Simulation summary

anti-CdCl2-type Cs2O (R-3m), (11-20) surface, 12.4 Å film
functional: GGA-PBEsol
calculated energy band gap: 0.83 eV
expt.: bulk Cs2O (R-3m): band gap = 2.0 eV

ZnIn2Se4 (I41/amd), gallium atom occupying a zinc lattice site, 1 out of 4
functional: GGA-PBEsol
substitutional energy: 0.49 eV

HfTa5C6 (P4/mmm)
functional: SOGGA
mean density of states in a window of roughly ±0.4 eV centred on EF: 0.291 states/eV per atom

(001) CaRuO3 surface (Pnma), film thickness 10.6 Å
functional: r²SCAN
mean density of states in a window of roughly ±0.2 eV centred on EF: 0.213 states/eV per atom
degree of spin polarisation around EF: -99.66 %

TiMnFe2Ir2Al2 (P-4m2), neutral Ir-on-Fe antisite, 32-atom cell, from the pure elements
functional: GGA-PBEsol
defect formation enthalpy ΔHf: -0.59 eV

Hf2SnSSe5 (P3m1), zirconium atom occupying a tin lattice site, 1 out of 4
functional: HSE06+D3(BJ)
calculated largest energy gap near the Fermi level: 0.658 eV
calculated ε(lowest unoccupied) − ε(highest occupied): 0.658 eV

La5AgPb3 (P63/mcm), barium atom occupying a lanthanum lattice site (14-fold site), 1 out of 20
functional: r2SCAN+SOC
remark: doubtful: it includes the strain energy of another functional's geometry
substitutional energy: 0.29 eV

Mg5Zn (R32), mercury atom occupying a zinc lattice site, 1 out of 8
functional: WC
remark: doubtful: it includes the strain energy of another functional's geometry
substitutional energy: -1.17 eV

Mg2RuGa (P63/mmc), (10-10) surface, 11.2 Å film
functional: HSE06
remark: doubtful: it includes the strain energy of another functional's geometry
surface energy: 1.55 J m⁻²

HfNbCN (P3m1)
functional: HSE06
mean density of states in a window of roughly ±0.4 eV centred on EF: 0.241 states/eV per atom

Y3Rh2AuIn3 (P-62m), Cd substituting for In, 11.1% Cd
functional: GGA-PBEsol
mean density of states in a window of roughly ±0.4 eV centred on EF: 0.631 states/eV per atom

Mg2Zn6S7Se (Cm), neutral sulfur-site vacancy (site 4 of 7), 32 atoms per supercell, pure elements as reference
functional: LDA
remark: doubtful: it includes the strain energy of another functional's geometry
defect formation enthalpy ΔHf: 4.31 eV